Computed values

Ti3AlC(001)/a-HfO2/Ti3AlC(001) stack, Al atom (bonded to 8 Ti at 2.85 to 3.13 Å and 1 Hf at 3.30 Å; 1.7 Å from the defect's centre; in the electrode's outer plane) at an O vacancy (1.8 Å into the amorphous HfO2 from the electrode's outer plane) in a stack | r²SCAN ΔSCF (remark: atoms' shifts narrowly missed their lab check; one small model of the interface; the stack's own moments are left out) | Al 2p binding energy relative to the Fermi level, calibrated to one measured line 72.44 eV
amorphous Al2O3 film with W(110) top and bottom electrodes and 6.2 × 10¹⁴ cm⁻² of extra oxygen, Al atom (bonded to 3 O at 1.76 to 1.79 Å and 1 W at 2.81 Å; 3.3 Å from the defect's centre; 2.6 Å into the amorphous Al2O3 from the electrode's outer plane) at Cl on O's site (1.8 Å into the amorphous Al2O3 from the electrode's outer plane) in a stack | LAK ΔSCF on r²SCAN geometries (remark: atoms' shifts narrowly missed their lab check; one small model of the interface; the stack has a lower, rebuilt form; includes a wider rearrangement of the stack; atoms move off their sites; the oxide's binding energies are probably too high) | Al 2p binding energy relative to the Fermi level, calibrated to one measured line 73.48 eV